DFT results

At the PBEsol level, tetragonal As₂BaCuNi (No. 119) shows a N(E) within ~0.2 eV of EF of 0.590 states/eV per atom.